Calculations on Nb1 Se2 (space group No. 187) with r2SCAN+D4 yield a crystallographic density Dx of 6.11 g/cm3, a formation energy ΔEcp relative to the most competing phases of -50 meV per atom and a D(EF) of 0.33 per eV per atom. In experiments on Nb1 Se2 (P-6m2), the density is 6.28 g/cm³ (layered hexagonal). With DD-r2SCANH with spin-orbit coupling, we obtain for kyawthuite (BiSbO4) a DD-r2SCANH minimum direct gap minus fundamental gap of 0.09 eV. With r2SCAN+rVV10, we obtain for pseudobrookite-type MgTi2O5 a static permittivity εs in the screened Coulomb potential of a point charge of 22.3. With r2SCAN meta-GGA, we obtain for Al1 B1 Ba1 O4 (space group No. 5) a net spin moment of 0.0 μ_B/atom. Calculations on WTc2Si (space group Fm-3m) with r2SCAN meta-GGA yield an incompressibility of 304 GPa. Calculations on tetragonal HfO2 with r2SCAN meta-GGA yield a crystallographic density Dx of 10.50 g/cm3, a formation energy ΔEcp relative to the most competing phases of 48 meV per atom and a cohesive energy of 7.77 eV per atom. As measured, HfO2 (monoclinic, P21/c) has a cohesive energy of 7.6959 eV per atom (0 K). As measured, HfO2 (phase not stated) has a density of 10 g/cm³. Calculations on Hf8C5 (space group R-3m) with r2SCAN meta-GGA (remark: −3.24 eV on another face) yield a F adsorption energy (r2SCAN) of -2.927 eV. Calculations on Cu1 Rh2 Zn3 (space group No. 65) with r2SCAN meta-GGA yield a mean atomic volume of 13 Å³ per atom. With G₀W₀@r2SCAN (with r2SCAN's spin-orbit coupling added), we obtain for Ba2 Ge1 P2 (space group No. 14) a calculated Eg^dir (G0W0+SOC) of 1.33 eV and a calculated offset of the smallest direct gap above the band gap in G0W0 with SOC of 0.24 eV. Calculations on the (130) surface of Cd2 La1 Pd1 (space group No. 63) with r2SCAN meta-GGA yield a vacuum work function of 3.6 eV. Calculations on CuC2N4H3 (space group No. 14) with r2SCAN+rVV10 yield a shear elastic modulus of 13 GPa and a tensile modulus of 35 GPa. Calculations on B6 Ta3 Ti2 (space group No. 65) with r2SCAN meta-GGA yield a crystallographic density Dx of 10.27 g/cm3, a formation energy ΔEcp relative to the most competing phases of 26 meV per atom, a cohesive energy of 7.34 eV per atom and a D(EF) of 0.18 per eV per atom. Calculations on F48 Hf8 Hg1 Zn7 (space group No. 148) with PBE0 yield a calculated Eg of 7.5 eV. Calculations on LaGeSe3 (space group P21/c) with r2SCAN meta-GGA yield a crystallographic density Dx of 5.49 g/cm3, a formation energy ΔEcp relative to the most competing phases of 0 meV per atom and a cohesive energy of 4.41 eV per atom. Calculations on Cd1 Mg2 Se3 (space group No. 36) with a fit to the RPA's screening (on r2SCAN's bands) yield a range-separation parameter of the model dielectric function of 1.15 Å⁻¹. With r2SCAN meta-GGA, we obtain for a native Si interstitial (Si_i) in alpha-Si3N4 an E_bind (single Si interstitial) of -6.20 eV, a volume change on inserting one Si atom of 7.5 Å^3 and a M_tot(host cell + one Si atom) − M_tot(host cell) of 2 μB.